the reaction cod* + O* → cyclo[CCH2CH2CHCHCH2CH2CH]* + OH* on Ir(211), cod: 1,5-cyclooctadiene | harmonic transition-state theory on r2SCAN+rVV10//rev-vdW-DF2 (remark: the same calculation in rev-vdW-DF2 missed its lab check on barriers) | 200 °C forward rate constant per site at unit coverages, log10(k/s⁻¹) -3.6 | 300 °C forward rate constant per site at unit coverages, log10(k/s⁻¹) -0.7 | 400 °C forward rate constant per site at unit coverages, log10(k/s⁻¹) 1.4 | log10 of the reverse rate coefficient in s⁻¹ per surface site at 300 °C, for unit coverages of the reacting species -3.5
gaseous Ni(allyl), name: (allyl)nickel | ωB97M-V//ωB97X-D3(BJ) (remark: not checked against measurements) | adiabatic ionisation potential (AIP) 6.73 eV | VEA 0.50 eV | EA_ad 0.56 eV | vertical detachment energy of the anion 0.59 eV
a-InGaZnO (In:Ga:Zn = 4:1:1), O atom (bonded to 3 In and 1 Zn at 2.03 to 2.31 Å), no defects, quench #2 | HSE06 on r2SCAN geometries (remark: such values missed their lab check; a learned potential made the glass) | oxygen-17 quadrupolar coupling C_Q 2.87 MHz
gaseous AsHBr, name: bromohydridoarsenic | ωB97X-D3(BJ) | r(As-H) 1.522 Å | r(As-Br) 2.307 Å | angle between the As–Br and As–H bonds 94 deg
OH-terminated amorphous Ta2O5 (4.7 OH nm⁻²), band of the O-H stretch of OH bonded to two Ta (the higher in wavenumber of 2 such; one mode per cell), computational cell 1.3 nm² in area | r2SCAN+rVV10 (remark: not checked against measurements; one small patch, and a learned potential made the glass) | absolute IR intensity A per cell (E-field perpendicular to the surface) 19 km/mol
low-cristobalite SiO2(101) with 4.9 single silanol groups per square nanometre, reaction O-H* + SiH3(NSi2H6) → O-SiH3* + disilazane (first ligand exchange), slab model with a 1.63 nm² lateral cell | HSE06-D3(BJ)//r2SCAN+rVV10 (remark: not checked against measurements) | adsorption energy before reaction, E(adsorbed) − E(separated) -0.65 eV | energy of the separated products relative to the separated reactants -0.53 eV | energy of reaction from isolated reactants to adsorbed products, before any product desorbs -1.04 eV | desorption energy E_des (gaseous product) 0.52 eV
missing O atom near the interface of amorphous HfO2 with amorphous SiO2, 2.7 Å into the amorphous HfO2 from interface 1, total charge 0, reaction: the O vacancy + H2 → 2 H on its cations | HISS (remark: one path at one site in one model; an end point may not be fully relaxed; more than one step, with one saddle converged; not checked against measurements) | ΔETS vs. neutral site + H2(g) 1.80 eV
NH2/NH-terminated β-Si3N4(0001) (6.0 NH2 nm⁻², 6.0 NH nm⁻²), reaction N-SiH2(NEt2)* + H → N-SiH2* + HNEt2 (ligand's removal by a hydrogen atom; following N-H* + SiH2(NEt2)2 → N-SiH2(NEt2)* + HNEt2; the grafted Si is bonded to one NH of the surface), slab model with a 1.50 nm² lateral cell | HSE06-D3(BJ)//r2SCAN+rVV10 with a CCSD(T) cluster correction (remark: not checked against measurements; includes a rearrangement after desorption; the saddle covers only part of the step) | overall reaction barrier, maximum energy rise from any state to a subsequent state, including product desorption 0.55 eV
bare Mo(110) versus amorphous SiO2 with 4.1 OH per nm², initial uptake of bis(ethylbenzene)molybdenum after the inhibitor bis(dimethylamino)dimethylsilane (100 Pa; a full layer wherever it stays), precursor at 10 Pa | transition-state theory on optB88-vdW//r2SCAN+rVV10 (no better than guessing on published processes) (remark: r2SCAN+rVV10 missed its lab check on sticking probabilities; first steps on ideal surfaces, not a film's selectivity; one patch of a glass that a learned potential made; the slab has a lower form; this approach missed its lab check on selectivity; uptake on Mo(110) may be too high; uptake on SiO2 is rough) | log10 of the uptake rate ratio of Mo(110) to SiO2 at 150 °C 12.3 | log10 of the uptake rate ratio of Mo(110) to SiO2 at 250 °C 9.3 | log10 of the uptake rate ratio of Mo(110) to SiO2 at 350 °C 7.3
Ni2B (I4/mcm) | r2SCAN meta-GGA (remark: not checked against measurements) | contribution of open sheets to the total Fermi surface area 87 % | closed hole pocket share of the Fermi surface area 10 % | closed electron pocket share of the Fermi surface area 4 %
tetragonal (P42/nmc) Hf0.5Zr0.5O2:Lu with Lu at a cation-site fraction of 6.25% and compensating V_O at an O-site fraction of 1.56%, in-plane lattice fixed to the polar phase's (111) plane at -2% biaxial strain, most stable orientation of this phase, one Hf15Zr15Lu2O63 special quasirandom structure | DFT (PBEsol) (remark: not checked against measurements; the tetragonal cell is distorted, and is tetragonal only on average) | direction-averaged optical permittivity 5.26
atomic Cl adsorbed on Ni/Si-terminated NiSi(111) precovered with 3.5 Cl per nm², 1.16 nm² cell | RPBE//rev-vdW-DF2 (remark: the same calculation in rev-vdW-DF2 missed its lab check on clean surfaces) | adsorption energy, with more negative values meaning stronger binding -2.79 eV | ΔΔE_ads vs. clean surface (positive = weaker binding) 0.65 eV